DFT results

compound; case; method; remark; integrated absorption intensity A gained per cell, as for one IR line of equal height [km/mol]
(101) surface of α-cristobalite SiO2 with 4.9 Q³ silanols/nm²; gain peak (mostly the O-H stretch of hydrogen-bonded OH bonded to Al and Si) in the infrared difference spectrum (after less before, reacting groups only, field normal to the surface, 20 cm-1 line width) of the step Al-O-H* + HfCl4 → Al-O-HfCl3* + HCl (earlier: AlMe3 monomer binds at O-H and loses Me as CH4, then H2O replaces the grafted group's Me with OH, releasing CH4 (twice)), 1.6 nm² surface cell; r2SCAN+rVV10; "not checked against measurements; the product may have lower forms"; 240